Calculated properties

Within HSE, Mg on Al's site next to interstitial H in α-Al2O3 (R-3c) (net spin 1 μB at charge -1 and 0 μB at charge -2, in a metastable form at charge -1) (remark: one charge is never the lowest (negative U); the pair isn't bound at some charges; such values missed their lab check) is found to have an emission bandwidth at 0 K for hole capture by a center of charge -2 of 0.88 eV.

Within HSE, a pair made of Ge substituting for Al and Zr substituting for Al (Ge_Al–Zr_Al) in wurtzite aluminum nitride (charge +1, spin 1/2, about Cs symmetry, nucleus: Al with 4 N at 1.87 to 1.92 Å, 2.94 Å from the atom with the most spin, mean of 2 alike) (remark: this charge is never the stable one) is found to have a quadrupole coupling constant CQ(²⁷Al) of -4.52 MHz, an EFG asymmetry parameter η of 0.70, a Voronoi atomic spin population ρ of 0.013 electrons, a l = 0 projected spin population in the atom's PAW sphere of 0.001 electrons, a net p-electron spin within the atom's projector augmented-wave sphere of 0.001 electrons and a d-projected spin magnetization within the atom's PAW sphere of 0.002 electrons.

Sb on Si's site near the interface of Si4O5N2 on Si(001) (1.2 Å into the amorphous Si4O5N2 from interface 2, at a site bonded to 1 N + 3 O) was studied in HSE (remark: one site in one model; not converged with the cell's size; this method missed its lab check), where its (0/-1) charge transition level above the VBM of amorphous Si4O5N2 equals 3.28 eV and its (0/-1) charge transition level below the CBM of amorphous Si4O5N2 equals 2.72 eV.

The Cu-O pair (Cu on Mo's site and interstitial O) in Mo (Im-3m) (108-site supercell) was studied in r²SCAN (remark: not checked against measurements; the interaction reaches far, so further shells and periodic images may matter; only an order of magnitude, with no vibrational entropy), where its log₁₀ Keq for the pairing reaction X + Y ⇌ XY at 100 °C (dilute limit, concentrations normalized per host atom) equals 14.4 and its log₁₀ Keq for the pairing reaction X + Y ⇌ XY at 400 °C (dilute limit, concentrations normalized per host atom) equals 8.1.

Within HSE, a pair made of Cl substituting for O and Ta substituting for Zr (Cl_O–Ta_Zr) in baddeleyite (zirconia) (charge -1, spin 1/2, on the O site with 3 Zr at a mean 2.09 Å, about C1 symmetry, nucleus: O with 3 Zr at 2.12 to 2.18 Å and 1 Ta at 2.19 Å, 2.19 Å from the atom with the most spin) (remark: this charge is never the stable one) is found to have a ¹⁷O HFC principal value Aii (lowest in magnitude) of 2.16 MHz, an intermediate-magnitude principal value of the ¹⁷O hyperfine tensor of 5.05 MHz, a largest-magnitude principal value of the ¹⁷O hyperfine tensor of -13.4 MHz and an A_iso^core(¹⁷O) of 3.27 MHz.

an O vacancy near the interface of Si2N2O on Si(001) (1.8 Å into the amorphous Si2N2O from interface 2, at a site bonded to 2 Si) was studied in r²SCAN (remark: one site in one model; the defect moves or rebonds away from this site; its rebonding leaves an atom further out short of a bond; the same calculation in HSE06 missed its lab check), where its ε(+1/0) − E_VBM, Si equals 0.41 eV.

The reaction Cl* + H* → HCl(g) (recombinative desorption) at the two atoms of one dimer (Si-Cl and Si-H) on Si-monolayer-covered Ge(001)-(2×1), H-terminated except at the reaction site (surface cell area 2.56 nm²) was studied in rev-vdW-DF2//r2SCAN+rVV10 (remark: r2SCAN+rVV10 missed its lab check on barriers; no saddle was found), where its activation energy equals 2.70 eV.

Within r2SCAN+rVV10, an O atom (in C5HF6O2; bonded to C, and to In of the surface; accepting an H bond from O; one of 2 alike) of reacted hexafluoroacetylacetone (enol) (split into C5HF6O2 (on In) and H (on O)) on hydroxylated bixbyite In2O3(111), with 3.4 bridging OH per nm² (coverage 0.56 per nm²) (remark: other products may be lower) is found to have a r(O-C) of 1.25 angstrom, an adsorbate–surface O–In bond length of 2.32 angstrom, a r(H···A) as hydrogen-bond acceptor from O–H of 2.09 angstrom and a vertical position with respect to the top non-H surface atom prior to adsorption of 0.8 angstrom.

Within r²SCAN, La substituting for Ga (La_Ga) in alpha-gallium oxide (R-3c) (charge state 0, optimized geometry with off-center La) is found to have a La self-force constant along the softest principal axis of 11.5 eV/Å², an on-site force constant of La along the intermediate principal axis of 26.7 eV/Å² and an on-site force constant of La along the stiffest direction of 26.7 eV/Å².

B on In's site next to interstitial H in zinc-blende InP (F-43m) (charge +1) was studied in r²SCAN (remark: such values missed their lab check, which had only other elements; one k-point can split like atoms by about 0.3 eV), where its initial-state P 2p BE shift vs. the perfect crystal (avg. of 3 atoms, 2.3 Å from defect center) equals 0.70 eV, its initial-state P 2p core-level shift ΔEB with respect to the perfect crystal for the atom at 2.5 Å from the defect centre equals 0.41 eV, its In 3d BE(defective) − BE(pristine), initial state only, 3-atom mean for the lower-valued of 2 kinds of site at 4.0 Å from the defect centre equals 0.14 eV, its average initial-state In 3d core-level shift (CLS, binding-energy scale) from pristine bulk for 5 atoms in the shell 4.0 Å from the defect center, higher in value of the shell's 2 environments equals 0.45 eV and its initial-state In 3d BE shift vs. the perfect crystal (avg. of 3 atoms, 4.5 Å from defect center) equals 0.34 eV.

An added Si atom (bonded to 4 O at 1.60 to 1.66 Å; 3.1 Å into the amorphous Al2O3 from the electrode's outer plane) at Si on Al's site (3.1 Å into the amorphous Al2O3 from the electrode's outer plane) in a stack of a-Al2O3 between two W(110) contacts (6.2 extra O/nm²) was studied in PBEsol ΔSCF on r2SCAN geometries (remark: atoms' shifts narrowly missed their lab check; one small model of the interface; the stack has a lower, rebuilt form; includes a wider rearrangement of the stack; the oxide's binding energies are probably too high), where its Si 2p core-electron binding energy (CEBE) from the Fermi level, with one-line calibration to experiment equals 103.24 eV.

Within RPBE//rev-vdW-DF2, BH3* dissociation into BH2* + H* on the Rh(211) surface at an acac coverage of 1.7 nm⁻² (1.78 nm² cell, acac: acetylacetonate) (remark: any barrier to entering the layer is left out) is found to have a saddle-point energy with respect to the gaseous reactant of -1.86 eV.

Within PBEsol on r2SCAN geometries, Ir on Ta's site in TaN (P-62m) (the lowest of the inequivalent sites, rich limits set by the pure elements or spontaneous vacancies, ignoring other compounds) (remark: not checked against measurements; may not be converged with the cell's size) is found to have a heat of solution of bulk iridium at the Ta-rich limit of 3.91 eV and a heat of solution of bulk iridium at the N-rich limit of 1.22 eV.

sulfur at a Σ5 (001) twist grain boundary in face-centered cubic iridium (substituted for Ir, areal solute concentration 2.71 atoms/nm²) was studied in r2SCAN + Landauer transport (remark: this method missed its lab check on pure metals' clean boundaries; the solute changed the boundary's structure; may not be converged), where its change in specific resistance relative to the clean grain boundary equals 0.196 fΩ m², its resistance–area product (RA) equals 0.800 fΩ m², its average reflection probability R equals 61.8 % and its areal Landauer conductance equals 0.7730 ×10¹⁵ S/m².

Ag substituting for Mg (Ag_Mg) in periclase (magnesium oxide) (q = -1) was studied in r²SCAN, where its ⟨q_Bader⟩ over 6 O atoms at 2.3 Å from the defect centre equals -1.60 e, its ⟨q_Bader⟩ over 9 Mg atoms at 3.0 Å from the defect centre equals 1.67 e and its ⟨q_Bader⟩ over 2 Mg atoms at 4.3 Å from the defect centre equals 1.66 e.

Os substituting for Ti (Os_Ti) in rutile titanium dioxide (P42/mnm) (net magnetization 0 μB (q = +4), 1 μB (q = +3)) was studied in HSE (remark: an unsure charge correction; depends on the cell's size; such values missed their lab check), where its spectral width of the emission at T = 0 K (e⁻ capture, initial q = +4) equals 0.47 eV.

Pt at an interstitial site (Pt_i) in β-silicon nitride (neutral charge state) was studied in HSE06 (partly with r2SCAN force constants) + T-matrix (remark: not checked against measurements; the change in the bonds probably reaches beyond the atoms calculated; this method makes the pure crystal's conductivity far too high), where its f_res,min from the phonon scattering phase shifts, sharp or broad resonance equals 1.8 THz.

A Ga atom (bonded to 4 O; 2.84 Å from the defect) at interstitial H (charge +1; as a hydroxyl; nearest metals In at 2.5 Å, Zn at 2.5 Å, Zn at 2.5 Å, Ga at 2.8 Å and Zn at 3.1 Å) in non-crystalline InGaZnO4 was studied in r²SCAN (remark: not checked against measurements; a learned potential made the glass; without the cell's charged background, about 0.2 eV higher per unit of positive charge; with the core hole its sign may differ), where its initial-state Ga 1s binding energy relative to the average for gallium in the defect-free film equals 0.25 eV and its defect-induced initial-state shift in the Ga 1s binding energy of the same atom equals 0.11 eV.

an O vacancy near the interface of amorphous Al2O3 on monolayer MoS2 (2.1 Å into the amorphous Al2O3 from interface 1, at a site bonded to 3 Al) was studied in TASK (remark: one site in one model; shallow levels aren't counted; a nearby site is lower; a lower state of another sort isn't counted; includes a wider rearrangement of the stack; a lower structure may be missing), where its lowest-energy charge state throughout the monolayer MoS2 gap equals 2 e.

A pair made of S substituting for O and H at an interstitial site (S_O–H_i) in alpha-quartz silica (P3221) (spin-polarized, total moment 1 μB at charge state 0 and 0 μB at charge state -1, not the lowest-energy structure but a metastable one at charge state -1) was studied in DD-r2SCAN (remark: one charge is never the lowest (negative U)), where its generalized coordinate change ΔQ, charge states 0/-1 equals 4.30 amu^½ Å and its ΔR_max between charge states 0 and -1 equals 0.68 angstrom.

Within r²SCAN, heavily doped GaSb (F-43m) with 3.12% substitution of Ga by Ca ([Ca] = 5.5×10²⁰ cm⁻³) (q = 0 dopants in a periodic supercell, undoped-host r2SCAN+rVV10 lattice parameters, 3m site symmetry, scalar-relativistic) (remark: not checked against measurements; another form is close in energy, and other methods may prefer it) is found to have a VBM position above EF in the charged, jellium-compensated undoped cell with the same hole count of 0.253 eV.

Within r²SCAN, a pair made of Al substituting for Hf and Zr substituting for Hf (Al_Hf–Zr_Hf) in monoclinic hafnium oxide (P21/c) (charge -1, atom: O with 1 Al at 1.94 Å, 1 Zr at 2.09 Å and 1 Hf at 2.14 Å, 1.9 Å from the defect) is found to have a ground-state Bader charge of O of -1.40 e and a Bader charge difference Δq of O (defective minus pristine crystal) of -0.11 e.

The recoil ejection of GeH from the surface of SH/H co-terminated Ge(100)-(2×1), one of each per dimer, SH aligned on one side of the row (1.28 nm² cell, 0 K, one simulation of a 7.901 eV kick along the outward normal to the whole GeH unit, which is anchored by 3 Ge-Ge bonds and whose Ge sits 2.34 Å below the top atom) was studied in r2SCAN molecular dynamics, where its E_kin,⊥(GeH) at t = 13.06 fs equals 6.85 eV, its E_kin,⊥(GeH) at t = 23.64 fs equals 5.29 eV, its E_kin,⊥(GeH) at t = 39.04 fs equals 3.40 eV, its E_kin,⊥(GeH) at t = 56.64 fs equals 2.57 eV, its E_kin,⊥(GeH) at t = 77.33 fs equals 2.08 eV and its E_kin,⊥(GeH) at t = 99.96 fs equals 1.58 eV.

Within r2SCAN+rVV10, free-standing monolayer h-BN with a triangular 16-atom hole (ten B and six N) whose 12 rim atoms are replaced by O (in a periodic sheet of 112 atoms) is found to have a total magnetic moment of 0.00 Bohr magnetons, a radius of the widest straight channel through the sheet (to the nuclei) of 3.88 Å, an out-of-plane buckling of 0.17 Å and a largest displacement of an atom as the defect relaxes of 0.14 Å.